Within r²SCAN, the V_Ir^{0} defect in Ir2Y3Ge3 [Cmcm] (Ir-rich) is found to have a unrelaxed formation energy of 2.18 eV and a change of net moment of 0.0 μB.
a (310)-oriented orthorhombic Bi2SiO5 surface [Cmc21] (O termination above O, from the bulk band edges) was studied in HSE06, where its electron affinity equals 3.3 eV.
a (010)-oriented Fe2LaCaO6 surface [Pmn21] (2 O termination above Ca) was studied in r²SCAN, where its outer atoms move out from slab middle (O) equals -0.22 Å.
dolomite CaMgC2O6 [R-3] was studied in r2SCAN with HSE06 band edges (remark: only lower bounds), where its p type limit above valence band equals 0.56 eV and its n type limit below conduction band equals 2.11 eV.
Within HSE06, a (10-12)-oriented Zn2CaSb2 surface [P-3m1] (a half layer of Ca termination above Zn, from the bulk band edges) is found to have an electron affinity of 3.0 eV.
Within r2SCAN+rVV10, ordered HfTe0.5Se1.5 [P-3m1] is found to have a layer thickness between outermost nuclei of 3.71 Å, a layer strain when freed of 0.0 %, a layer spacing in the crystal of 6.44 Å and a shortest contact between layers of 3.77 Å.
The (111) surface of NbRhSb [F-43m] (ending in Sb over Rh) was studied in r²SCAN, where its work function equals 4.9 eV.
Within HSE06, a (110)-oriented GaInCu2Te2Se2 surface [C2] (Cu termination above Se, from the bulk band edges) is found to have an electron affinity of 4.4 eV.